Calculated properties

* TiTaCo2Ge2 [P4mm], on the lattice of TiTaV2Ge2: r²SCAN (remark: without LO-TO splitting) maximum zone-center phonon frequency (no LO-TO splitting) 271 cm^-1
* Ga4AsSb3 [P3m1, trigonal]: PET-OMat-S (machine-learned potential) (remark: without LO-TO splitting) maximum zone-center phonon frequency (no LO-TO splitting) 233 cm^-1
* CuRb5O2Te [P4/mmm, tetragonal]: r²SCAN (remark: without LO-TO splitting) maximum zone-center phonon frequency (no LO-TO splitting) 622 cm^-1
* Rb4HClBr2 [P2/m, monoclinic], -2% strain applied along the [001] axis: CHGNet 0.3.0+D3(BJ) (machine-learned potential) (remark: without LO-TO splitting) maximum zone-center phonon frequency (no LO-TO splitting) 519 cm^-1